InGaZnO4 quenched into the amorphous state at 270 K ps⁻¹, O atom (bonded to 1 In, 1 Ga and 1 Zn; 3.74 Å from the defect) at an O vacancy (charge +2; the missing O was bonded to 2 In and 1 Zn; nearest metals Zn at 2.0 Å, In at 2.0 Å, In at 2.6 Å, Ga at 3.1 Å and Ga at 3.2 Å); r2SCAN (remark: such values missed their lab check; a learned potential made the glass); ¹⁷O C_Q: 4.74 MHz; η (EFG): 0.41
amorphous GaZnO_x (Ga/Zn = 1/5), O atom (bonded to 1 Ga and 2 Zn at 1.78 to 1.95 Å), defect-free, melt-quenched sample 1; r2SCAN (remark: such values missed their lab check; a learned potential made the glass); ¹⁷O C_Q: 4.33 MHz; η (EFG): 0.61
a-In–Ga–Zn–O with cation ratio In:Ga:Zn = 5:1:6, O atom (bonded to 1 In, 1 Ga and 2 Zn; 2.79 Å from the defect) at an O vacancy holding two H (charge 0; as two H on metals; the missing O was bonded to 3 In; nearest metals In at 2.0 Å, In at 2.4 Å, In at 2.5 Å, In at 2.6 Å and In at 3.1 Å); r2SCAN (remark: such values missed their lab check; a learned potential made the glass; includes a lasting rearrangement of the glass); ¹⁷O C_Q: -2.92 MHz; η (EFG): 0.11
a-In–Ga–Zn–O with cation ratio In:Ga:Zn = 4:2:3, O atom (bonded to 3 In at 2.07 to 2.14 Å), defect-free, melt-quenched sample 3; HSE06 on r²SCAN geometries (remark: such values missed their lab check; a learned potential made the glass); ¹⁷O C_Q: 3.65 MHz